First-principles data

compound  symmetry  method  ΔE relative to the Cm configuration [meV/atom]
ordered Ga₀.₅Al₀.₅As  Pm, no. 6  r2SCAN  0.449